First-principles data

We ran r2SCAN with semicore states on an O atom (bonded to 2 In and 1 Ga at 1.84 to 2.25 Å) in amorphous In-Ga-Zn oxide (In:Ga:Zn = 2:3:1) (defect-free, quenched sample 6) (remark: such values missed their lab check; a learned potential made the glass) and found that its C_Q(¹⁷O) is 4.45 MHz. We ran B3LYP-D4/C-PCM with 12 explicit outer waters on aqueous-phase [WO(C$_{4}$H$_{4}$O$_{6}$)(OH)(H$_{2}$O)] (square pyramidal, doublet, ligand bound by 1 alcohol O and 1 carboxyl O, protonated at alcohol O and carboxyl O; ligand, in any protonation state: L-tartrate) and found that its number of HOH···solute hydrogen bonds from the outer waters is 5.